Computed values

Task: estimate the LAK on r²SCAN geometries result for an O atom (bonded to 2 In and 1 Ga; 3.96 Å from the defect) at interstitial H (charge -1; as H on metal; nearest metals Ga at 1.5 Å, Ga at 2.7 Å, Ga at 2.8 Å, Ga at 2.9 Å and Ga at 3.1 Å) in amorphous InGaO_x (In/Ga = 1/5) (remark: such values missed their lab check; a learned potential made the glass; usually not the lowest form at this charge).
Answer: ¹⁷O quadrupole coupling C_Q (eQV_zz/h) -3.63 MHz

Q: What does r²SCAN on r²SCAN+rVV10 geometries give for a C atom (in C12H29N3Ta; bonded to 3 H and C; one of 7 alike) of the adsorbed product of the step O-H* + Ta(NtBu)(NEt2)3 → O-Ta(NtBu)(NEt2)2* + HNEt2 on (-111)-oriented monoclinic ZrO2 after surface hydroxylation (4.5 × 10¹⁴ OH/cm² in bridging sites) (coverage 0.75 per nm²) (remark: the product may have lower forms)?
A: The ground-state QTAIM charge of C is 0.01 e, the Bader charge on C in the core-hole state, including the charge of the hole is -1.08 e, the adsorbate's uptake of Bader electrons in response to core ionisation (overstates the charge transfer) is 0.18 and the difference between the highest and lowest initial-state C 1s shifts of like atoms is 0.46 eV.

Q: What does LAK with a full core hole on r²SCAN geometries give for an O atom (of a hydroxyl; neighbours Ga at 1.84 Å (which has 4 O), Ga at 1.95 Å (5 O); H at 0.977 Å; 0.98 Å from the defect) at interstitial H (charge +1; as a hydroxyl; nearest metals Ga at 2.4 Å, Ga at 2.4 Å, Ga at 2.8 Å, Zn at 2.9 Å and Ga at 3.0 Å) in amorphous GaZnO_x (Ga/Zn = 5/1) (1 eV broadening, energy scale calibrated to ZnO's measured peak) (remark: such values missed their lab check; a learned potential made the glass)?
A: The oxygen K-edge photoabsorption onset (defined by σ reaching 0.25 Mb) is 534.45 eV, the center of mass of the O K-edge XAS spectrum between 528 and 548 eV is 539.77 eV, the O K-edge NEXAFS peak position (1st of 2) is 536.3 eV and the energy position of oxygen K-edge XANES peak 2 of 2 is 542.2 eV.

Task: estimate the DFT-PBEsol result for randomly distributed Zn_Ru substitutional defects in RuAl (ruthenium monoaluminide) [Pm-3m, no. 221] (2.8 per 100 lattice sites, or 6% of the Ru sites).
Answer: rms displacement u_rms of atoms from their lattice sites 0.06 Å and maximum principal strain relative to the perfect crystal at equal volume, in any cell, ±2 percentage points 0.3 %

Q: What does HISS give for N substituting for O in hexagonal lanthanum sesquioxide [P-3m1, no. 164] (net spin 0 μB at charge +5 and 1 μB at charge +4) (remark: an unsure charge correction; this method missed its lab check)?
A: The ε(4+/5+) − E_v is 1.41 eV and the E_c − ε(4+/5+) is 4.48 eV.

Task: estimate the DFT-PBEsol result for interfacial Nb at coincident Ru(0001)/low-quartz SiO2(0001) (O-terminated) (one solute atom per 0.82 nm², matched at 13:4 surface cells, rotated by 13.9°, SiO2 strained by -0.9% and -0.9%) (remark: not checked against measurements; an idealized interface, with no sites tried inside the SiO2; may depend strongly on the coverage).
Answer: impurity segregation energy from substitutional solution in bulk ruthenium, energetically most favourable site (negative if bound) -2.32 eV

Task: estimate the DFT (LDA) result for polar o-HfO2 with 6.25% of the cations replaced by Ca and 3.12% of the O sites left vacant as compensation (clamped to the polar phase's (001) plane at 0% biaxial strain, in its own lowest orientation, one quasi-random Hf30Ca2O62 cell) (remark: not checked against measurements).
Answer: energy difference from the polar Pca2_1 film, E − E_film(Pca2_1) 0.0 meV per formula unit

Task: estimate the LAK on r²SCAN geometries result for a Zn atom (bonded to 5 O at 2.00 to 2.24 Å) in amorphous InGaZnO4 generated with a cooling rate of 3 K/ps (defect-free, quenched sample 6) (remark: such values missed their lab check; a learned potential made the glass).
Answer: C_Q (e²qQ/h) of ⁶⁷Zn -11.7 MHz

Q: What does r²SCAN ΔSCF on r²SCAN+rVV10 geometries give for a C atom (bonded to O and Mo, and to 2 Pd of the surface) of intact adsorbed Mo(CO)6 on bare Pd(111) slab (coverage 0.95 per nm²) (remark: not checked against measurements; at best metastable, as a reacted form is lower)?
A: The C 1s core-level shift (work function of the adsorbate-free surface added) with respect to C bound to O and Mo in gaseous molybdenum hexacarbonyl is -2.70 eV, the initial-state part of the C 1s shift (relative to C bonded to O and Mo in gaseous hexacarbonylmolybdenum, after adding the adsorbate-free surface's work function) is 0.36 eV and the final-state (screening) part of the C 1s shift (relative to C bonded to O and Mo in gaseous hexacarbonylmolybdenum, after adding the adsorbate-free surface's work function) is -3.06 eV.

Q: What does r²SCAN+rVV10 give for the removal of one surface atom as GaF3(g) on GaN(10-10), with one F on each top Ga and one H on each top N, after replacing 2.0 N per nm² by 3 F each (0.99 nm² cell) (remark: not checked against measurements; a rebuilt layer, which a real surface needn't reach; an upper bound)?
A: The E_removal (easiest site found, any ligands from the surface) is 2.20 eV.

Q: What does BEEF-vdW on rescaled rev-vdW-DF2 geometries give for one Nb atom in Ti(0001) (substitutional site, top surface layer) (remark: the same calculation in rev-vdW-DF2 missed its lab check on pure metals; magnetic, but relaxed without spin)?
A: The Nb-for-Ti substitution energy vs. solid niobium and titanium is 0.34 eV.

Q: What does HISS give for a near-interfacial V_O center in the Al2O3 (amorphous)/β-Ga2O3(-201) stack (0.7 Å into the amorphous Al2O3 from interface 2) (remark: one site in one model; a metastable level in HSE06; a lower structure may be missing; the same calculation in HSE06 missed its lab check)?
A: The ε(+2/+1) above the β-Ga2O3 valence band maximum is 4.67 eV.

Task: estimate the r²SCAN+rVV10 result for the reaction Nb-O + H2 → Nb-H + H-O of one molecule with one Nb-O bond in amorphous Nb2O5 (at one 1.89 Å bond picked as typical, with the attacked Nb bonded to 7 O, and the leaving O to 2 Nb at an angle of 139° to the bond, at the transition state) (remark: a learned potential made the glass; other bonds change too; reducing the cations instead may be far more favourable; the attacked bond doesn't fully break).
Answer: QTAIM charge of the attacked Nb center 2.76 e, Bader effective charge of the departing O atom -1.18 e, Bader charge of the molecule's attacking hydrogen -0.29 e and net atomic charge of the transferred H from Bader analysis 0.45 e

Q: What does HISS give for Ca substituting for Al next to a N-site vacancy in wurtzite aluminium nitride (net spin 1 μB at charge -1 and 0 μB at charge -2) (remark: this method missed its lab check)?
A: The ε(2−/1−) − E_v is 5.84 eV and the E_c − ε(2−/1−) is 0.78 eV.

Q: What does harmonic transition-state theory on rev-vdW-DF2 give for the reaction Al(CH3)3* → Al(CH3)2* + CH3* on Rh(111) precovered with 1.3 hfac per nm² (1.57 nm² cell, hfac: hexafluoroacetylacetonate) (remark: this method missed its lab check on clean surfaces' barriers; may be too fast, as any rise to the separated fragments isn't counted)?
A: The log10 of the reactive uptake coefficient at 300 °C, excluding site blocking by the layer is 0.0.

Task: estimate the DD-r²SCAN result for a Ge substitutional next to a Pt substitutional in c-elemental silicon (net spin 0 μB at charge +2 and 1 μB at charge +1) (remark: the pair isn't bound at some charges; the carrier changes its orbital on the way; such barriers missed their lab check, and real ones can be far lower).
Answer: Marcus electron-capture barrier, q = +2 2.09 eV, classical barrier for hole capture at charge state +1 (configuration-coordinate diagram) 0.00 eV and hole capture barrier from Marcus theory (initial charge state +1) 0.00 eV

Q: What does r²SCAN+rVV10 give for the band of the C-H stretch of CH2 bonded to two Mo and O (the higher in wavenumber of 2 such; one mode per cell) at the reacting site after the step OMe* → H2C=O* + H* (earlier: OMe is adsorbed alone) on bare molybdenum (110) substrate (1.1 nm² cell) (remark: not checked against measurements; the product may have lower forms)?
A: The infrared band strength per cell for out-of-plane polarisation is 0.0 km/mol.

Q: What does DFT-HSE06 give for the nitrogen vacancy with an added oxygen atom near the interface of SiO2 deposited on GaN(1-100) (0.5 Å into the GaN from interface 1) (remark: one site in one model; includes a wider rearrangement of the stack; the carrier is trapped on other atoms nearby; not checked against measurements)?
A: The energy required to remove the O atom to a free neutral atom at fixed defect charge 0 is 7.05 eV.

Task: estimate the DFT-r2SCAN result for a Ga atom (bonded to 4 O; 3.96 Å from the defect) at interstitial H (charge -1; as a hydroxyl; nearest metals Ga at 2.3 Å, Ga at 2.5 Å, Ga at 2.5 Å, Ga at 2.9 Å and In at 3.3 Å) in a-InGaZnO (In:Ga:Zn = 1:4:1) (remark: not checked against measurements; a learned potential made the glass; metals trap two of the electrons, and in HSE06 such forms are almost never as stable as charge +1; includes a lasting rearrangement of the glass; without the cell's charged background, about 0.2 eV higher per unit of positive charge; with the core hole its sign may differ).
Answer: Ga 1s binding energy shift in the initial-state approximation, relative to the Ga mean in the pristine film 0.42 eV and Ga 1s BE shift (initial state only, same atom, defective minus pristine) 0.18 eV

Task: estimate the binary-encounter-Bethe (BEB) theory on G0W0 levels//ωB97X-D3(BJ) result for gaseous Rh(CO)(NO) (name: carbonyl(nitrosyl)rhodium) (remark: not checked against measurements).
Answer: total EI cross section (10 eV) 0.406 Å², total EI cross section (12 eV) 1.40 Å², total EI cross section (15 eV) 2.74 Å², total EI cross section (20 eV) 5.11 Å², total EI cross section (30 eV) 8.75 Å² and total EI cross section (50 eV) 11.9 Å²

Q: What does LAK on r²SCAN geometries give for an O atom (bonded to 4 Zn; 3.41 Å from the defect) at an O vacancy (charge 0; the missing O was bonded to 1 In and 3 Zn; nearest metals Zn at 1.9 Å, In at 2.2 Å, Zn at 2.3 Å, Zn at 2.3 Å and In at 3.3 Å) in amorphous In-Zn oxide (In:Zn = 2:1) (remark: such values missed their lab check; a learned potential made the glass; includes a lasting rearrangement of the glass)?
A: The ¹⁷O quadrupole coupling C_Q (eQV_zz/h) is -2.21 MHz.

Q: What does HSE06 on r²SCAN geometries give for an In atom (bonded to 6 O; 3.77 Å from the defect) at an O vacancy (charge +2; the missing O was bonded to 1 In and 2 Ga; nearest metals Ga at 2.1 Å, Ga at 2.2 Å, In at 2.3 Å, Ga at 3.2 Å and In at 3.5 Å) in amorphous InGaO_x (In/Ga = 2/1) (remark: such values missed their lab check, which had only other elements; a learned potential made the glass)?
A: The ¹¹⁵In quadrupolar coupling constant C_Q is 186 MHz.

Task: estimate the ωB97M-V//ωB97X-D3(BJ) result for the gas-phase protolysis Pt(CH3)3Cp + HCOOH → Pt(HCOO)(CH3)3 + CpH.
Answer: Eckart-barrier tunneling enhancement factor at the highest saddle point at 100 °C 4.5, Eckart-barrier tunneling enhancement factor at the highest saddle point at 200 °C 2.5, Eckart-barrier tunneling enhancement factor at the highest saddle point at 300 °C 1.9 and Eckart-barrier tunneling enhancement factor at the highest saddle point at 400 °C 1.6

Q: What does r²SCAN+rVV10 give for initially bare GaAs(110), after adsorbing 1.5 H per nm² (1.35 nm² cell)?
A: The average Bader charge, before surface modification, on surface As atoms that receive 1 added H is -0.63 e, the mean net atomic charge (Bader) after modification, surface As with 1 added H neighbors is -0.30 e, the starting mean length of the surviving As–Ga back bonds at surface As to which 1 added H will be bonded is 2.435 Å and the mean d(As–Ga) of intact back bonds, post-modification, surface As with 1 added H is 2.480 Å.

Task: estimate the ωB97X-D3(BJ) result for the gas-phase protolysis Ru(MeCp)2 + CH3OH → Ru(CH3O)(MeCp) + MeCpH (MeCpH: 1-methylcyclopentadiene).
Answer: ΔS‡(298 K, 1 bar) relative to separated reactants on the singlet surface -153.1 J/(mol K) and ZPE correction to the singlet barrier height measured from the isolated reactants -10.6 kJ mol⁻¹

Task: estimate the BEEF-vdW on rev-vdW-DF2 geometries result for an ordered monolayer of the carboxylic acid C5H10O2 (R-COOH → RCOO* + ½ H2, R = butyl) on bare CoSi2(111), ending in a Si-Co-Si trilayer (remark: this kind of calculation missed its lab check; at one density or more, includes a rearrangement of the surface).
Answer: molecular areal density of lowest energy per molecule (candidates 3.28, 4.1 and 5.47) 4.10 molecules/nm²

Task: estimate the result of a mean-field microkinetic model on optB88-vdW//rev-vdW-DF2 (worse than guessing on published processes) for thermal ALD of CoSi on Co/Si-terminated CoSi(100) from CoCp2, then SiH2Cl2 (doses: 10 Pa for 2 s then 100 Pa for 10 s, with 5 s purges) (remark: this model missed its lab check; growth from the precursor alone may be false; the model has no sink for the precursor's carbon, so any that stays limits growth; some by-products' volatility is assumed; self-limited growth, off the film's composition, with solid C favoured).
Answer: net Co atom uptake per ALD cycle at 300 °C 0.19 atoms/nm², net Si atom uptake per ALD cycle at 300 °C 0.37 atoms/nm², net Co atom uptake per ALD cycle at 400 °C 1.6 atoms/nm² and net Si atom uptake per ALD cycle at 400 °C 3.3 atoms/nm²

Q: What does HSE06 on r²SCAN+rVV10 geometries give for wurtzite GaN with Be on 25% of the cation sites and Sn on 25% of the cation sites (stress-free, one quasi-random Ga24Be12Sn12N48 cell, lowest unconstrained path found for polarization reversal in 48 formula units) (remark: not checked against measurements)?
A: The activation barrier for ferroelectric switching is 82.6 meV per formula unit.

Task: estimate the DFT-r2SCAN result for interstitial N at the Si core of the vacancy-type Frank partial dislocation in SiC (carborundum) [P63mc, no. 186] (4H polytype, Burgers vector 1/4[0001], line along ⟨11-20⟩, fault plane (0001), lowest core structure found, one defect per 12.3 Å of line) (remark: not checked against measurements).
Answer: charge transition level ε(+1/0) at the dislocation core, relative to the bulk VBM 0.97 eV, charge transition level ε(0/-1) at the dislocation core, relative to the bulk VBM 1.62 eV, charge transition level ε(+3/+1) in the bulk, relative to the VBM 0.35 eV, charge transition level ε(+1/0) in the bulk, relative to the VBM 0.55 eV and charge transition level ε(0/-1) in the bulk, relative to the VBM 1.71 eV

Task: estimate the DFT-PBEsol result for the band of the bend of NH bonded to two Si (the lower in wavenumber of 2 such; one mode per cell) at the reacting site before the step N-H* + Hf(NMe2)4 → N-Hf(NMe2)3* + HNMe2 on amorphous Si3N4 with surface NH2 (4.3 nm⁻²) and NH (4.3 nm⁻²) (1.2 nm² cell) (remark: not checked against measurements; one small patch, and a learned potential made the glass).
Answer: infrared band strength per cell for out-of-plane polarisation 4.6 km/mol

Task: estimate the r²SCAN+rVV10//rev-vdW-DF2 result for AlClI3* dissociating to AlI3* + Cl* on Al/Cu-terminated η2-CuAl(001) (b < c < a) (remark: this method puts whole depositions too far uphill).
Answer: energy of reaction with all species adsorbed separately -0.07 eV

Q: What does HSE06 on r²SCAN geometries give for an O atom (bonded to 1 Ga and 3 Zn; 3.18 Å from the defect) at interstitial H (charge -1; as a hydroxyl; nearest metals Zn at 2.6 Å, Zn at 2.6 Å, Zn at 2.6 Å, Ga at 2.7 Å and Zn at 2.7 Å) in a-InGaZnO (In:Ga:Zn = 1:3:6) (remark: such values missed their lab check; a learned potential made the glass; metals trap two of the electrons, and in HSE06 such forms are almost never as stable as charge +1; includes a lasting rearrangement of the glass; the sign means little, as η is near 1)?
A: The ¹⁷O quadrupole coupling C_Q (eQV_zz/h) is 3.71 MHz.